Within PBEsol, a (100)-oriented surface of Al₃PAs₂ (I4̄m2, #119) (film 4.0 angstroms in thickness) is found to have an ionization potential of 5.71 eV.

A (010) film of Ca6Pt5Ag (about 7 Å thick ({110} on the underlying cubic axes), with Sr for the outermost Ca) was studied in MVS (remark: doubtful), where its DOS within ~0.2 eV of EF equals 0.209 states/eV per atom.

Within sX-LDA, a (001)-oriented surface of zirconium fluoride (ZrF₄) (P2₁/c, #14) (film 3.8 angstroms in thickness) is found to have a calculated energy band gap of 7.14 eV.

Within PET-OMat-S (machine-learned potential), the neutral Se_Mo defect in W₂MoSe₂Te₄ (P6̄m2, #187) (36-atom supercell, elemental reference states) (remark: doubtful: it includes the strain energy of another functional's geometry) is found to have an E_f of 3.92 eV.

Within PET-MAD-S 1.6 (machine-learned potential), Ba₂HfZrF₁₂ (C222, #21) is found to have an atomic volume of 14.9 A^3/atom.

A neutral H interstitial in CsCuF3 (I4/mcm) (30-atom cell, from the pure elements) was studied in HSE06 (remark: doubtful: it includes the strain energy of another functional's geometry), where its E_f equals -0.35 eV.

Within r2SCAN+SOC, Sr2Pt4Ga3Si (C222) is found to have a DOS within ~0.4 eV of EF of 0.418 states/eV per atom.

Within HSEsol, a (010)-oriented surface of ScPd (Cmcm, #63) (film 9.8 angstroms in thickness) is found to have an electron work function of 3.43 eV.

The (110) surface of TiNbWAl (P4mm) (9.2 Å film) was studied in rev-vdW-DF2, where its DOS within ~0.2 eV of EF equals 0.859 states/eV per atom.

Within r2SCAN, the neutral V_Ba defect (site 1 of 2) in ordered Ba₀.₇₅Ca₀.₂₅Se (P4/mmm, #123) (32-atom supercell) is found to have a mean radial displacement of the defect's first coordination shell (positive outward) of 0.145 Å and a max. displacement of host atoms of 0.275 Å.

Within r2SCAN+SOC, Sc₂SiSe (R3̄m, #166) is found to have an atomic volume of 20.6 A^3/atom.

HfZr₃Ir₄Sb₄ (P4̄2m, #111) was studied in LAK, where its DOS within ~0.4 eV of EF equals 0.192 states/eV per atom.

Within PBEsol, the In_Zn defect in YZnGe (P6₃/mmc, #194) (x_In = 6.25%) is found to have a DOS within ~0.4 eV of EF of 0.264 states/eV per atom.

Within r2SCAN+rVV10, the Fe_Ru defect (4-fold site) in Y₃Ru₃Ga₈ (C2/m, #12) (sublattice concentration 1/6) is found to have a DOS within ~0.4 eV of EF of 0.484 states/eV per atom, a spin polarisation of the electronic states near the Fermi level of -2.93 %, a total spin magnetic moment of the cell of 3.573 μB and a maximum local spin moment of 3.020 μB.

Within HSE06, the neutral V_Ta defect (8-fold site) in Ta₈W (I4/mmm, #139) (tungsten-rich, 27 atoms/cell) (remark: doubtful: it includes the strain energy of another functional's geometry) is found to have an E_f of 3.17 eV.

The neutral Hᵢ defect in In₂Ga₅As₆Sb (Cm, #8) (42-atom supercell) was studied in WC (remark: doubtful), where its total spin magnetic moment of the cell equals 0.346 μB and its maximum local spin moment equals 0.087 μB.

V3AlN (Cmcm) was studied in AM05, where its DOS within ~0.4 eV of EF equals 0.818 states/eV per atom.

Within PBEsol, a (100) film of BaGa3Al (about 11 Å thick, with In for the outermost Al) is found to have an average nearest-neighbor distance ⟨dNN⟩ of 2.793 Å, a thickness between the outermost atoms of 9.594 Å and a substituent–host nearest-neighbor distance in the film of 2.733 Å.

A (110)-oriented surface of Fe₂HfF₈ (I4̄2m, #121) (film 3.5 angstroms in thickness) was studied in HSE06, where its net magnetic moment μ equals 0.73 μB/atom.

The neutral V_Ru defect in TiRuGe (Pnma, #62) (24-atom supercell) was studied in HSE06, where its DOS within ~0.4 eV of EF equals 0.293 states/eV per atom.

The (010) surface of Ag5Cu (Amm2) (4.2 Å film) was studied in r2SCAN, where its γ_surf equals 1.10 J/m2.

The O_S defect (site 2 of 3) in copper zinc silicon sulfide (Cu₂ZnSiS₄) (Pmn2₁, #31) (sublattice concentration 1/16) was studied in BLYP (remark: doubtful: it includes the strain energy of another functional's geometry), where its ΔE_sub equals -1.60 eV.

Au₅Ag₆Sn (Immm, #71) was studied in r2SCAN+SOC (remark: doubtful: it includes the strain energy of another functional's geometry), where its E_f equals -0.05 eV per atom.

CaCu2GeS4 (I-42m) was studied in r2SCAN+rVV10, where its calculated energy band gap equals 1.52 eV.